[HSE06] Cu2CdSiS2Te2 (110) [Fmm2], 5.8 Å thick: surface energy = 0.25 J/m2
[HSE03] Sr2BiSbO4BrCl [Pm]: calculated band gap = 4.29 eV
[PBE0-1/3] CuAlTe2 [I-42d], W on the Cu site (WCu), 1 out of 8: net spin moment of the cell = 1 μB, largest spin moment on one atom = 0.481 μB
[r²SCAN+D3(BJ)] SrCdSbBr [R-3m], neutral Cd interstitial, 32-atom cell (remark: doubtful: the result may have an error that comes from the set-up or the analysis): largest shift of a host atom = 2.824 Å
[r2SCAN] In2Ga2P3As [Cm], (010) surface, 8.1 Å film: electron affinity = 3.68 eV
[PBEsol] IrCo8 [I4/mmm]: lowest optical phonon at the zone centre (negative if imaginary) = 131.9 cm⁻¹
[r2SCAN] NaAgIn2Te4 (100) [I-42m], 6.4 Å thick: ionization potential = 4.90 eV
[r2SCAN] δ-MoN [P6_3mc], Fe on the Mo site (FeMo) (site 1 of 2), 1 out of 16: density of states within about 0.4 eV of the Fermi level = 0.382 states/eV per atom, spin polarisation near the Fermi level = -2.95 %, net spin moment of the cell = 2.016 μB, largest spin moment on one atom = 2.986 μB
[PBEsol] InGeO3 (10-10) [P-31m], 13.9 Å thick: calculated smallest direct gap = 1.230 eV
[r²SCAN+SOC] Nb5Te4 [I4/m]: density of states within about 0.2 eV of the Fermi level = 0.576 states/eV per atom
[r2SCAN] BaNi3 [R-3m]: lattice constant a = 4.085 Å, lattice constant c = 15.94 Å, density = 6.780 g/cm³, mean distance to the nearest neighbour = 2.492 Å, shortest distance between two atoms = 2.368 Å
[PBEsol] D019 Ti3In [P63/mmc]: density of states within about 0.4 eV of the Fermi level = 1.241 states/eV per atom
[r2SCAN] Sc2Rh4Pt2B (101) [I4/mmm], 4.6 Å thick: mean distance to the nearest neighbour = 2.216 Å, distance between the film's outermost nuclei = 2.381 Å, shortest distance between two atoms = 2.050 Å
[LAK] alpha-Al2O3, Cu on the Al site (CuAl), 1 out of 16: net spin moment of the cell = 2.003 μB, largest spin moment on one atom = 1.023 μB
[PBEsol] SrMgAuAg [R3m], (11-20) surface, 11.7 Å film: surface energy = 0.80 J/m2
[PBEsol] PdPbF6 [R-3m]: shear modulus (Hill average) = 16.46 GPa, Young's modulus (Hill average) = 45.37 GPa, elastic constant C11 = 68.19 GPa, elastic constant C12 = 53.60 GPa, elastic constant C13 = 47.99 GPa
[LDA] Y6S3Te2Se4 [P1] (remark: doubtful: it includes the strain energy of another functional's geometry): energy of mixing from Y2SSe2 and Y2STe2 in the R3m structure = 13.23 meV/atom
[HISS] ordered Mg0.5Cd0.5O (100) [Pmmn], 9.4 Å thick: electron affinity = 3.39 eV
[HSE06] Hf2Nb2CN3 [P4/mmm], neutral Hf-on-Nb antisite defect (HfNb), 32 atoms per supercell: density of states within about 0.4 eV of the Fermi level = 0.327 states/eV per atom
[r2SCAN] Ga6AsSb5 [C2]: lattice constant a = 6.062 Å, lattice constant b = 18.15 Å, lattice constant c = 6.055 Å
[TM] Be2Hf (11-20) [P6/mmm], 9.4 Å thick: calculated band gap = 0.00 eV
[SCAN+rVV10] ordered Mg0.5Zn0.5SiP2 [I-4]: electron effective mass = 0.33 m_e
[PBEsol] MgCuAs, (11-20) film, about 8 Å thick (on the ordered crystal's own axes), with Zn for the outermost Mg: mean distance to the nearest neighbour = 2.461 Å, height between the outermost atoms = 6.837 Å, distance from a replaced site to the nearest atom of the rest of the film = 2.492 Å
[PET-OMAD-S+D3(BJ) (machine-learned potential)] Cd5ZnSeTe5 [Cm], P on the Te site (PTe) (site 1 of 5), 1 out of 15: substitution energy = 0.88 eV
[r2SCAN] CaMnIn5 [P4/mmm], neutral Ca monovacancy (VCa), relative to the pure elements, supercell of 28 atoms: formation energy = 1.98 eV
[r2SCAN] La3MnGaS7 [P6_3] (remark: not the ground state): formation energy = -1.99 eV/atom
[WC] Y2Ir3Rh [R-3m]: calculated band gap = 0.00 eV
[OFR2] CaMg2Cu2 (100) [I4/mmm], 8.3 Å thick: calculated band gap = 0.00 eV
[r2SCAN] MnRhSi [Pnma], Au on the Rh site (AuRh), 1 out of 8: substitution energy = 1.79 eV
[MS1] Sn8Ge3Si5 [Pm]: density of states within about 0.4 eV of the Fermi level = 0.086 states/eV per atom
[r2SCAN] Sc3ZrGe2C2 [P3m1], Mg on the Sc site (MgSc) (site 1 of 3), 1 out of 12: density of states within about 0.4 eV of the Fermi level = 0.277 states/eV per atom
[GW (G0W0 from r²SCAN)] tetragonal perovskite SrHfO3, Pt on the Hf site (PtHf), x_Pt = 25%: calculated widest gap near the Fermi level = 3.948 eV, calculated gap between filled and empty levels = 3.948 eV [expt.: undoped SrHfO3 (cubic perovskite, Pm-3m): band gap = 6.1 eV]